Simulation summary

Crystal & Symmetry & Case & Method & Remark & Result \\
\hline
Hf₂ZrSe₆ & P-31m & two-dimensional (2D) nanosheet, 3-layer slab & HSE06@PBE & - & ionization potential 5.9 eV \\
HfSnSi₂O₈ & I-4m2 & antimony dopant on a silicon site (Sb_Si) (site 2 of 2), 1 in every 6 substituted & DFT-PBEsol & - & lattice constant a 6.614 Å; lattice constant c 6.167 Å; mean distance from the doped site to its 4 nearest neighbours 1.899 Å; change in volume per atom 4.845 % \\
manganosite (manganous oxide) & - & (1 1 0) surface, 9.4 Å thick film & PW91 & not the ground state & work function 3.5 eV \\
ZrNb₂Ga₉ & C2/m & - & PET-OMat-S (machine-learned potential) & - & energy of formation -0.3 eV per atom \\
Mg₂CdZnO₄ & P3m1 & - & DFT-PBE & - & mean electron mass 0.24 electron masses \\
GeS (germanium(II) sulfide) & R3m & (11-20) surface, 11.3 Å thick film & RPBE & doubtful: it includes the strain energy of another functional's geometry & surface energy -0.1 J/m² \\
Ga₃NO₃ & P6₃/m & - & DFT-PBEsol & doubtful: the gap is so narrow that the bands may be crossed or inverted & calculated smallest direct gap 0.052 eV \\
Nb₆BiSb & Pm-3 & tin dopant on an antimony site (Sn_Sb), 1 in every 4 substituted & DFT-r2SCAN & - & lattice constant a 5.319 Å; mean distance from the doped site to its 12 nearest neighbours 2.969 Å; change in volume per atom 0.220 % \\
Ga₄TeSe₃ & P2/m & two-dimensional (2D) nanosheet, 2-layer slab & DFT (LDA) & - & electron affinity 4.5 eV \\
Cd2HgSeTe2 & P3m1 & (11-20) surface, 4.5 Å film & DFT-HSE06 & - & calculated smallest direct gap 2.452 eV \\
Ti₃CN₂ & I4/mmm & (0 0 1) surface, 6.4 Å thick film & r²SCAN+rVV10 & - & density of states within about 0.2 eV of the Fermi level 0.314 states/eV per atom \\
MoVS₄ & P-6m2 & scandium dopant on a vanadium site (Sc_V), 1 in every 4 substituted & WC & - & density of states within about 0.4 eV of the Fermi level 0.364 states/eV per atom; net spin moment of the cell 0.002 μB; largest spin moment on one atom 0.000 μB \\
HgAl₂S₄ & I4₁/amd & indium dopant on a mercury site (In_Hg), 1 in every 4 substituted & PBE+D3 & doubtful & calculated widest gap near the Fermi level 1.096 eV \\
Y₃InP₄ & Pm-3m & neutral vacancy on the phosphorus sublattice (V_P) (next to 2 In and 4 Y), 32 atoms per supercell, pure elements as reference & PET-OMAD-S (machine-learned potential) & - & defect formation energy 1.8 eV \\
BeF₂ (beryllium difluoride) & P6₂22 & (10-11) surface, 13.3 Å thick film & PBE+D3(BJ) & - & ionization potential 8.9 eV \\
Nb2WMoSe8 & Pmm2 & Br substituting for Se (site 2 of 4), 1 in 16 & r²SCAN+rVV10 & - & substitution energy -0.8 eV \\